Computed values

When AlH(N(CH3)3)/RuAl(110) (Al/Ru termination) is calculated with rev-vdW-DF2 (remark: this method missed its lab check), the formation energy (reference phases: Al(s), CH4(g), NH3(g), H2(g)) is -0.18 eV. When N on O's site near the interface of amorphous Al2O3 on amorphous InGa3Zn2O8 (0.7 Å into the amorphous Al2O3 from interface 1, at a site bonded to 3 Al, Fermi level at the VBM of amorphous InGa3Zn2O8, against N2 molecules and O2 molecules) is calculated with HISS (remark: one site in one model; includes a wider rearrangement of the stack; not checked against measurements), the E_form(q = +2) is 1.15 eV. We ran r2SCAN on (O2)_i in amorphous In–Ga–Zn–O (In:Ga:Zn = 2:1:3) (at a site beside a void where it rests at charge 0 as a triplet O2 molecule, with O bonded to Zn at 2.36 Å, Zn at 2.43 Å, and O bonded to Zn at 2.20 Å, Fermi level at the conduction band minimum, against O2 gas) (remark: a learned potential made the glass; not checked against measurements, and a related check on crystals missed; without dispersion; one site in one model; includes a lasting rearrangement of the glass) and found that its E_form, charge state -2 is 0.34 eV. When extra Zn atom at an interstitial site near the amorphous Al2O3/amorphous InGaZn4O7 interface (0.7 Å into the amorphous Al2O3 from interface 1, bonded to 4 O at charge +2, Fermi level at the VBM of amorphous InGaZn4O7, against hcp Zn) is calculated with HSE06 (remark: one site in one model; includes a wider rearrangement of the stack; not converged with the cell's size; a hybrid's energy for a metal is a doubtful reference; not checked against measurements), the E_form(q = +2) is -5.23 eV. When an H at an O vacancy site in amorphous In Sn oxide with In and Sn in the atomic ratio 1:1 (site-averaged, Fermi level at the conduction band minimum (n-type limit), ½O2 and ½H2 references) is calculated with HISS (remark: a learned potential made the glass; not checked against measurements; some of its traps are shallow in r2SCAN, and may ionise in a larger cell; at some sites another trap is over 1 eV lower), the E_form, charge state -1 is 4.58 eV. We ran r2SCAN+rVV10//rev-vdW-DF2 on SiH3SiHSiH3 on silicon-terminated CoSi2(111) with a pre-existing N,N′-diisopropylacetamidinate (iPr-amd) coverage of 1.3 per nm² (1.49 nm² cell, iPr-amd: N,N'-diisopropylacetamidinate) (remark: the same calculation in rev-vdW-DF2 missed its lab check on clean surfaces; an adsorbed state may be short-lived) and found that its formation energy relative to SiH4(g) and H2(g) is -0.92 eV. When CH on MnP-type RhSi(011) (axes b < a < c), Si termination, precovered with 12.6 Si per nm² (slab cell with a surface area of 1.58 nm²) is calculated with RPBE//rev-vdW-DF2 (remark: the same calculation in rev-vdW-DF2 missed its lab check on clean surfaces; the search may have missed a lower arrangement of the layer), the formation energy relative to CH4(g) and H2(g) is 0.56 eV and the change in adsorbate binding energy from the clean surface (positive = weakened, negative = strengthened) is -1.73 eV. We ran rev-vdW-DF2 on atomic H adsorbed on Al/Sc-terminated Al3Sc(111) precovered with 2.5 Me-amd per nm² (2.03 nm² cell, Me-amd: N,N'-dimethylacetamidinate) (remark: this method missed its lab check on clean surfaces) and found that its formation energy relative to H2(g) is -0.36 eV. When N(CH3)2 on the Al/Cu-terminated (101) facet of the θ phase of CuAl2 is calculated with RPBE//rev-vdW-DF2 (remark: the same calculation in rev-vdW-DF2 missed its lab check), the formation energy relative to CH4(g), NH3(g) and H2(g) is 1.85 eV. When the Ga_As defect near the Al2O3/In0.5Ga0.5As(001) interface with cation termination (0.7 Å into the In0.5Ga0.5As from interface 2, the lower cation-terminated (001) face of In0.5Ga0.5As against Al2O3, at a site bonded to 2 Ga + 2 In, Fermi level at the VBM of In0.5Ga0.5As, against α-Ga and grey As) is calculated with HISS (remark: one site in one model; its depth differs with its charge; a hybrid's energy for a metal is a doubtful reference; not checked against measurements), the E_form(q = -1) is 2.73 eV and the E_form(q = -2) is 3.62 eV. We ran HSE06 on interstitial F in amorphous In-Ga oxide (In:Ga = 1:1) (at a site where it rests at charge -1 as a fluoride ion, with F bonded to In at 2.18 Å, In at 2.23 Å, In at 2.28 Å, Fermi level at the conduction band minimum, against ½F2) (remark: a learned potential made the glass; not checked against measurements; one site in one model) and found that its E_form, charge state -1 is -2.78 eV. We ran HSE06 on interstitial H at the interfaces of SiO2 with both polar surfaces of 4H-SiC (3.1 Å into the amorphous SiO2 from interface 2, the C face, (000-1), of 4H-SiC against SiO2, bonded to 1 O at charge +1, bonded to 1 O at charge -1, Fermi level at the VBM of 4H-SiC, against H2 molecules) (remark: one site in one model; its rebonding leaves an atom further out short of a bond; the H stays a proton, with its electrons on the stack's own atoms; not checked against measurements) and found that its E_form(q = 0) is -1.20 eV and its E_form(q = -1) is 0.73 eV. When Al_Si near the SiO2/Al0.25Ga0.75N polar-face interfaces (1.3 Å into the amorphous SiO2 from interface 2, the N face, (000-1), of Al0.25Ga0.75N against SiO2, at a site bonded to 1 N + 3 O, Fermi level at the VBM of Al0.25Ga0.75N, against fcc Al and Si) is calculated with HSE06 (remark: one site in one model; a hybrid's energy for a metal is a doubtful reference; not checked against measurements), the E_form(q = +1) is 0.65 eV, the E_form(q = 0) is 1.42 eV and the E_form(q = -1) is 2.23 eV. We ran HSE06 on interstitial H near the interface of SiO2 on relaxed Si0.25Ge0.75(001) (2.8 Å into the amorphous SiO2 from interface 2, bonded to 1 Ge at charge +1, bonded to 1 H at charge -1, Fermi level at the VBM of Si0.25Ge0.75, against H2 molecules) (remark: one site in one model; the defect moves or rebonds away from this site; not checked against measurements) and found that its E_form(q = 0) is 0.92 eV and its E_form(q = -1) is 1.18 eV. We ran optB88-vdW//rev-vdW-DF2 on Rh(100) with adsorbed SiH2OC(CH3)(CHC(CH3)(O)) (remark: the same calculation in rev-vdW-DF2 missed its lab check; some starts fell apart, so it may be short-lived) and found that its formation energy w.r.t. CH4(g) + H2O(g) + SiH4(g) + H2(g) is 1.90 eV. We ran r2SCAN+rVV10//rev-vdW-DF2 on Ni(CH2CHCH2)Cp adsorbed on Ni-terminated δ-Ni2Si(100) (axes b < a < c) precovered with 13.4 Si per nm² (slab cell with a surface area of 1.05 nm²) (remark: the same calculation in rev-vdW-DF2 missed its lab check on clean surfaces) and found that its E_form referenced to the isolated gas-phase Ni(allyl)Cp molecule is -2.60 eV.